First-principles data

reaction Ru(acac)2* → Ru(acac)* + acac* on Al-terminated RuAl(100) precovered with 7.4 Al per nm², 1.61 nm² cell, acac: acetylacetonate / r2SCAN+rVV10//rev-vdW-DF2 (remark: the same calculation in rev-vdW-DF2 missed its lab check on clean surfaces' barriers) / reaction barrier measured from the adsorbed reactant 0.45 eV
reaction HCOOH* → HCO* + OH* on Ru(0001) precovered with 1.3 dmbd per nm², 1.59 nm² cell, dmbd: 2,3-dimethylbutadiene / RPBE//rev-vdW-DF2 / reaction barrier measured from the adsorbed reactant 0.57 eV
reaction Cu(acac)* → Cu(CH3C(O)CHC(CH2)O)* + H* on Al/Cu-terminated θ-CuAl2(101), acac: acetylacetonate / r2SCAN+rVV10//rev-vdW-DF2 (remark: the same calculation in rev-vdW-DF2 missed its lab check) / reaction barrier measured from the adsorbed reactant 1.16 eV
the reaction [CH3][N]1[SiH2]2[N]([CH3])[C]12[CH3]* → cyclo[C(CH3)N(CH3)SiH2N(CH3)]* on Ni/Si-terminated NiSi(010) (axes b < a < c) / rev-vdW-DF2 (remark: this method missed its lab check; a bond is so stretched that an adsorbate may be little more than its pieces; further bonds break past the saddle) / reaction barrier measured from the adsorbed reactant 0.45 eV
SiH$_4$* → SiH$_3$* + H* on Rh(111) precovered with 11.9 F/nm², 1.01 nm² cell / rev-vdW-DF2 (remark: this method missed its lab check on clean surfaces' barriers; it may split as it lands) / reaction barrier measured from the adsorbed reactant 0.61 eV
N$_2$H$_4$* → NH$_2$NH* + H* on acac-precovered Ir(111) (1.9 acac/nm²), 1.61 nm² cell, acac: acetylacetonate / RPBE//rev-vdW-DF2 / reaction barrier measured from the adsorbed reactant 1.01 eV / reverse barrier referenced to the products adsorbed separately 0.76 eV
reaction MoO2(acac)2* → MoO(acac)2* + O* on Mo(110) precovered with 4.6 O per nm², 1.75 nm² cell, acac: acetylacetonate / RPBE//rev-vdW-DF2 (remark: the barrier may be too high, as the path starts above the reactants' lowest state; the saddle has no imaginary mode on a rigid slab) / reaction barrier measured from the adsorbed reactant 0.62 eV / apparent activation energy relative to the gas-phase reactant -1.39 eV
reaction AlH2(Cp)* → AlH2* + (Cp)* on Al/Cu-terminated η2-CuAl(001) (axes b < c < a) / r2SCAN+rVV10//rev-vdW-DF2 (remark: the same calculation in rev-vdW-DF2 missed its lab check; the saddle has no imaginary mode on a rigid slab) / reaction barrier measured from the adsorbed reactant 0.65 eV / apparent activation energy relative to the gas-phase reactant -1.74 eV
SiH$_2$Cl$_2$* → SiH$_2$Cl* + Cl* on Si-terminated CoSi$_2$(111) with 3.4 EtCp nm⁻² preadsorbed, 1.49 nm² cell / r2SCAN+rVV10//rev-vdW-DF2 (remark: the same calculation in rev-vdW-DF2 missed its lab check on clean surfaces' barriers; the layer has a lower arrangement that the search missed; only an estimate, as no saddle converged) / reaction barrier measured from the adsorbed reactant 2.00 eV / apparent activation energy relative to the gas-phase reactant 1.59 eV
Al(CH$_3$)$_2$BrCl(ads) → Al(CH$_3$)$_2$Cl(ads) + Br(ads) on Al-terminated D023-ZrAl$_3$(110) / optB88-vdW//rev-vdW-DF2 (remark: the same calculation in rev-vdW-DF2 missed its lab check; DFT didn't follow the whole path) / reaction barrier measured from the adsorbed reactant 0.48 eV